Simulation summary

According to r²SCAN, BaCu2SnS4 [P3121] has a density-of-states mass of the electrons of 0.17 mₑ, an electron mass in the lightest direction of 0.18 mₑ, an electron mass in the heaviest direction of 0.21 mₑ, an electrons' distance to the next band at their edge of 0.94 eV, a density-of-states mass of the holes of 1.42 mₑ and a hole mass in the lightest direction of 0.90 mₑ.

According to r²SCAN, LiNbO3-type ZnSnO3 [R3c] has a density-of-states mass of the electrons of 0.23 mₑ, an electron mass in the lightest direction of 0.23 mₑ, an electron mass in the heaviest direction of 0.23 mₑ, an electrons' distance to the next band at their edge of 4.54 eV, a density-of-states mass of the holes of 7.32 mₑ and a hole mass in the lightest direction of 2.75 mₑ.

According to r²SCAN, Sc₃Ga₅O₁₂ [P2₁] has a density-of-states mass of the electrons of 0.40 mₑ, an electron mass in the lightest direction of 0.39 mₑ, an electron mass in the heaviest direction of 0.44 mₑ, an electrons' distance to the next band at their edge of 1.34 eV, a density-of-states mass of the holes of 14.17 mₑ and a hole mass in the lightest direction of 5.35 mₑ.

According to r2SCAN+rVV10, Rb₂Hg₃Se₄ [Cm] has a density-of-states mass of the electrons of 0.17 mₑ, an electron mass in the lightest direction of 0.14 mₑ, an electron mass in the heaviest direction of 0.30 mₑ, an electrons' distance to the next band at their edge of 1.06 eV, a density-of-states mass of the holes of 3.13 mₑ and a hole mass in the lightest direction of 0.44 mₑ.

At the r²SCAN level, NaCrSe₂ [R3̄m] shows a density-of-states mass of the electrons of 1.15 mₑ, an electron mass in the lightest direction of 0.46 mₑ, an electron mass in the heaviest direction of 0.72 mₑ, an electrons' distance to the next band at their edge of 1.12 eV, a density-of-states mass of the holes of 2.46 mₑ and a hole mass in the lightest direction of 1.55 mₑ.

According to r²SCAN, AgAuBr₂ [C2/m] has a density-of-states mass of the electrons of 0.92 mₑ, an electron mass in the lightest direction of 0.32 mₑ, an electron mass in the heaviest direction of 2.04 mₑ, an electrons' distance to the next band at their edge of 1.52 eV, a density-of-states mass of the holes of 1.10 mₑ and a hole mass in the lightest direction of 0.46 mₑ.

According to r²SCAN, CaSn₂O₅ [Cmcm] has a density-of-states mass of the electrons of 0.30 mₑ, an electron mass in the lightest direction of 0.28 mₑ, an electron mass in the heaviest direction of 0.36 mₑ, an electrons' distance to the next band at their edge of 2.17 eV, a density-of-states mass of the holes of 8.62 mₑ and a hole mass in the lightest direction of 1.60 mₑ.

According to r²SCAN, LaAgO2 [P21/c] has a density-of-states mass of the electrons of 0.80 mₑ, an electron mass in the lightest direction of 0.70 mₑ, an electron mass in the heaviest direction of 1.03 mₑ, an electrons' distance to the next band at their edge of 1.83 eV, a density-of-states mass of the holes of 1.28 mₑ and a hole mass in the lightest direction of 0.77 mₑ.

At the r2SCAN+rVV10 level, SrHfS₃ [Pnma] shows a density-of-states mass of the electrons of 0.65 mₑ, an electron mass in the lightest direction of 0.29 mₑ, an electron mass in the heaviest direction of 1.34 mₑ, an electrons' distance to the next band at their edge of 0.31 eV, a density-of-states mass of the holes of 0.65 mₑ and a hole mass in the lightest direction of 0.36 mₑ.

According to r2SCAN+rVV10, CaHfS₃ [Cmcm] has a density-of-states mass of the electrons of 0.52 mₑ, an electron mass in the lightest direction of 0.22 mₑ, an electron mass in the heaviest direction of 1.09 mₑ, an electrons' distance to the next band at their edge of 0.59 eV, a density-of-states mass of the holes of 0.52 mₑ and a hole mass in the lightest direction of 0.34 mₑ.

At the r²SCAN level, LiCaFeN₂ [P2₁/c] shows a density-of-states mass of the electrons of 2.22 mₑ, an electron mass in the lightest direction of 1.19 mₑ, an electron mass in the heaviest direction of 1.91 mₑ, an electrons' distance to the next band at their edge of 0.00 eV, a density-of-states mass of the holes of 1.72 mₑ and a hole mass in the lightest direction of 1.15 mₑ.

According to r²SCAN, rock salt CrN [Fm3̄m] has a density-of-states mass of the electrons of 0.54 mₑ, an electron mass in the lightest direction of 0.22 mₑ, an electron mass in the heaviest direction of 0.22 mₑ, an electrons' distance to the next band at their edge of 0.09 eV, a density-of-states mass of the holes of 2.89 mₑ and a hole mass in the lightest direction of 1.04 mₑ.